Simulation summary

Calculations on a substitutional Li impurity at the Cd site in zinc-blende CdS (F-43m) with r2SCAN with HSE06 band edges (remark: this method missed its lab check) yield a (+/-) thermodynamic transition level above the valence band edge of 0.31 eV and a (+/-) thermodynamic transition level below the conduction band edge of 1.80 eV.
With rev-vdW-DF2, we obtain for the conversion of adsorbed N2H4 and adsorbed iodine into adsorbed NH2NH and adsorbed HI on Mo(321) (remark: this method missed its lab check) an activation barrier from reactants adsorbed at infinite separation of 1.77 eV.
Calculations on Si2* on Al-terminated Al3Ti(110) with rev-vdW-DF2 yield a q_Bader(ads) of -2.38 e, a Δφ on adsorption at 1.4 nm² per adsorbate of 0.25 eV and a largest harmonic frequency of the adsorbed species of 297 cm^-1.
Calculations on an isolated pair of neutral Sc and Se atoms (lowest electronic state found, head-on collision, by centre-of-mass energy) with scalar-relativistic ωB97M-V (remark: not checked against measurements) yield a minimum interatomic separation R_min in a collision at 1 eV of 1.759 angstrom, a minimum interatomic separation R_min in a collision at 3 eV of 1.693 angstrom, a minimum interatomic separation R_min in a collision at 10 eV of 1.543 angstrom, a minimum interatomic separation R_min in a collision at 30 eV of 1.321 angstrom, a minimum interatomic separation R_min in a collision at 100 eV of 1.036 angstrom and a minimum interatomic separation R_min in a collision at 300 eV of 0.782 angstrom.
Calculations on one cesium atom on an unsupported, defect-free monolayer of 1H-MoSe2 (where it lands) with r2SCAN+rVV10 (remark: this method missed its lab check) yield a normal distance to the central plane of the 2D layer of 4.59 angstrom.
Calculations on an N atom (bonded to 2 C and Si, and to Hf of the surface) of intact adsorbed trimethyl(pyrrolidino)silane on hydroxylated monoclinic HfO2(-111), with 2.3 terminal OH and 2.3 bridging OH per nm² (coverage 0.76 per nm²) with r2SCAN ΔSCF on r2SCAN+rVV10 geometries (remark: its lab check passed, but had no case like this) yield a N 1s BE (vs. E_vac of the adsorbate-free surface, one-point calibration to experiment) of 403.92 eV.
Calculations on gaseous GaCl2(OMe)⁻ (doublet, anion of: dichloro(methoxo)gallium) with ωB97X-D3(BJ) yield a Hirshfeld charge q(Ga) of 0.20 e, a charge on each chlorine atom by Hirshfeld partitioning of -0.39 e, a Hirshfeld charge on the methoxy ligand of -0.43 e, a Ga Hirshfeld spin population of 0.73, a spin population (Hirshfeld) of each chlorine atom of 0.10 and a Hirshfeld spin population of the methoxide ligand of 0.07.
With non-spin-polarized r2SCAN+rVV10//rev-vdW-DF2, we obtain for the reaction MoOCl4* + Si* → MoOCl3* + SiCl* on Mo5Si3(110) (remark: the same calculation in rev-vdW-DF2 missed its lab check; these minima needn't be the lowest) a ΔE‡_fwd relative to the local minimum adjoining the TS on the reactant side of 0.236 eV and an E_TS − E(local minimum just after the TS) of 0.436 eV.